Simulation summary

[r²SCAN+rVV10] a-Ta2O5 slab with 4.7 surface OH per nm², reaction O-H* + Ru(tmm)(CO)3 → O-Ru(CO)3(tmm·H)* (Ru(tmm)(CO)3 = tricarbonyl(trimethylenemethane)ruthenium) at a full inhibitor layer of acetylacetone (enol) (bound by Hacac + OH* → C5H7O2* + H2O; 3.1 per nm²), less one molecule per cell,, slab cell with a surface area of 1.27 nm² (remark: one patch of a glass that a learned potential made; the slab has a lower form): Bader charge on the reacting O atom in the transition state = -1.23 e, Bader charge on the reacting H atom in the transition state = 0.29 e, Bader charge on the reacting Ru atom in the transition state = 0.96 e, Bader charge on the reacting C atom in the transition state = -0.22 e
[r²SCAN on r²SCAN+rVV10 geometries] AlN(0001) with 75% F coverage relative to the top-layer Al sites, surface Al atom (bonded to 3 N, and to C of the adsorbate; 1.7 Å below the adsorbate-free surface's top heavy atom) beside reacted AlMe2Cl (split into C2H6Al (on Al and F) and Cl (on Al)), adsorbed at an areal density of 1.00/nm² (remark: the slab has an unscreened polarization field; other products may be lower): ground-state partial charge on Al from Bader analysis = 2.38 e, Bader charge of Al with the core hole (hole charge included) = 2.57 e
[r²SCAN] amorphous In-Ga-Zn oxide (In:Ga:Zn = 2:1:1), Ga atom (bonded to 4 O; 3.68 Å from the defect) at an O vacancy (charge 0; the missing O was bonded to 1 In, 1 Ga and 1 Zn; nearest metals Ga at 1.5 Å, In at 1.7 Å, Zn at 2.0 Å, Ga at 3.1 Å and Zn at 3.5 Å) (remark: not checked against measurements; a learned potential made the glass; with the core hole its sign may differ): Ga 1s binding energy shift without final-state effects, relative to the Ga average in the defect-free film = 0.31 eV, initial-state gallium 1s core-electron binding energy minus that of the same atom without the defect = 0.06 eV
[ωB97X-D3(BJ)] gaseous thiophene: lowest sum of Hirshfeld atomic charges over one CH group = -0.03 e, highest q_Hirshfeld among the CH groups = -0.02 e, q_Hirshfeld(S) = 0.11 e